With vdW-DF2, we obtain for the point defect Hf_Lu in FrLuS2 (P63/mmc, hexagonal) (substituted fraction x = 1/8) (remark: doubtful) a net spin moment of the cell of 0.333 μB and a largest spin moment on one atom of 0.100 μB.
With EV93, we obtain for the (010) surface of Hf2CoSi2 (C2/m) (7.7 Å film) a density of states within about 0.2 eV of the Fermi level of 0.791 states/eV per atom.
With HISS, we obtain for a (100) slab of Mn2Fe (C2/m, monoclinic) (17.3 Å slab) a density of states within about 0.2 eV of the Fermi level of 0.607 states/eV per atom.
Calculations on Au7Sb3 (P-1, triclinic) with PBEsol yield a density of states within about 0.4 eV of the Fermi level of 0.372 states/eV per atom.
With HSE06, we obtain for ordered ZnSn0.5Ge0.5N2 (Pc, monoclinic) (remark: doubtful: it includes the strain energy of another functional's geometry) an energy of mixing from ZnGeN2 and ZnSnN2 in the Pna21 structure of 4.410 meV/atom.
With BEEF-vdW, we obtain for the point defect Cl_O (site 1 of 3) in Ca2Co3O8 (C2/m, monoclinic) (substituted fraction x = 1/16) (remark: doubtful: it includes the strain energy of another functional's geometry) a substitution energy of 1.48 eV.
Calculations on Tl2ZrBr6 (R-3, rhombohedral) with mTASK yield a hole mass (harmonic mean over directions) of 1.764 m_e.
Calculations on SrCa3Ag2Pd2 (P-4m2) with MACE-MPA-0 (machine-learned potential) yield a transverse speed of sound in a polycrystal of 1.762 km/s and an elastic Debye temperature of 201.1 K.